formula & space group & system & theory & remark & distance between the Zr-O neighbours that the load stretches most (at 32.5% tensile strain) [Å] & distance between the Zr-O neighbours that the load stretches most (at 35% tensile strain) [Å] & distance between the Zr-O neighbours that the load stretches most (at 37.5% tensile strain) [Å] & distance between the Zr-O neighbours that the load stretches most (at 40% tensile strain) [Å] \\
\hline
ZrO2 & P42/nmc & tetragonal structure, in tension along [100], other stresses relaxed & r²SCAN & past the first instability in r2SCAN & 3.387 & 3.427 & 3.469 & 3.505 \\